First-principles data

compound, symmetry, system, functional, remark, result, measured
IrLaSi, P2_13, -, r2SCAN meta-GGA, -, density of states within about 0.4 eV of the Fermi level 0.356 states/eV per atom, -
IrSc2, I4/mcm, -, DFT (PBEsol), -, volume 20 Å³ per atom, -
Sc2CF2, R-3m, -, rev-vdW-DF2, -, shear modulus (Hill average) 37.36 GPa; Young's modulus (Hill average) 92.27 GPa; elastic constant C11 248.9 GPa; elastic constant C12 57.14 GPa; elastic constant C13 13.49 GPa, -
Ni3Pt4, R3, spin-unpolarized, BLYP, -, density of states within about 0.4 eV of the Fermi level 1.889 states/eV per atom, -
Ba2ZnBi2, Ibam, "+2.4% uniaxial strain along [010], other dimensions held", r2SCAN meta-GGA, -, "energy relative to the unstrained cell 3.783 meV/atom; uniaxial stress, positive in tension 1.390 GPa", -
CdN4H8Cl2, C2/m, -, rev-vdW-DF2, -, calculated band gap 4.1 eV, -
SnCd4Se5, I-4, -, mBJ, -, mean electron mass 2.83 electron masses, -
MoRu2Zn, Fm-3m, -, AM05, -, volume 14 Å³ per atom, -
Ru2B3, P6_3/mmc, -, PBEsol+DMFT, -, largest lasting moment of a d shell in the paramagnet 0.057 μB; largest instantaneous moment of a d shell 1.512 μB; mass enhancement of the quasiparticles 1.116, -
ordered MnP0.25As0.75, Pm, uniaxial strain ε = +3.6% along [001], DFT (PBEsol), -, lattice constant a 5.291 Å; lattice constant b 3.253 Å; lattice constant c 6.137 Å; density 7.474 g/cm³; mean distance to the nearest neighbour 2.318 Å; shortest distance from P to its first shell of neighbours 2.246 Å, -
C3I3As3, R-3c, external pressure of 3 GPa, HSE06+D3, -, lattice constant a 8.964 Å; lattice constant c 19.88 Å; density 4.620 g/cm³; mean distance to the nearest neighbour 1.917 Å; mean distance from the As site to its 2 nearest neighbours 1.833 Å, -
HfWSi2C4, P3m1, P3m1 order with 30% unlike pairs, WC, doubtful: it includes the strain energy of another functional's geometry, energy of formation 0.1 eV per atom, -
Zr2HfLuN4, P2/m, -, SevenNet-l3i5 (machine-learned potential), -, bulk modulus 242 GPa, -
Sc2Ir3Pb2, R3m, -, PBEsol+SOC, -, density of states within about 0.2 eV of the Fermi level 0.389 states/eV per atom, -
Ag3K2CsC6, C2/m, -, HSE06 hybrid DFT, -, density 3.091 g/cm³; mean distance to the nearest neighbour 1.914 Å; lattice constant a 12.32 Å; lattice constant b 6.451 Å; lattice constant c 8.307 Å; β of the conventional cell 99.21 °, -
PbAl8, I4/mmm, -, HSE06 hybrid DFT, -, energy of formation 0.1 eV per atom, -
VAl4, I4/m, -, HSE12s, -, density of states within about 0.2 eV of the Fermi level 0.379 states/eV per atom, -
Ga3Pt12Ir, P4/mmm, -, SevenNet-0 (machine-learned potential), -, volume 15 Å³ per atom, -
coesite (SiO2), C2/c, uniaxial strain ε = -1.6% along [001], r2SCAN meta-GGA, -, mean electron mass 0.47 electron masses, "SiO2 (amorphous): electron mass = 0.5 m_e (film, tunnelling effective mass, thermally grown thin oxide, Fowler-Nordheim tunnelling)"
RhSbTe, Pmn2_1, -, r2SCAN meta-GGA, -, density 8.430 g/cm³; mean distance to the nearest neighbour 2.631 Å; lattice constant a 4.029 Å; lattice constant b 5.346 Å; lattice constant c 6.443 Å; mean distance from the Rh site to its 6 nearest neighbours 2.653 Å, "RhSbTe (pyrite type): density = 8.96 g/cm³ (298 K, X-ray density)"
AlMo4W2Ti, R3m, uniaxial strain ε = +1% along [0001], r2SCAN meta-GGA, -, calculated band gap 0.0 eV, -
Zn4CdSe3Te2, Cm, -, r2SCAN meta-GGA, -, calculated band gap 1.2 eV, -
AgAu, Pm-3m, -, DFT (PBEsol), doubtful, mean Fermi velocity 11.38 10⁵ m/s, -
InFe7CN, P4/nmm, -, MACE-MPA-0 (machine-learned potential), -, energy of formation 0.0 eV per atom, -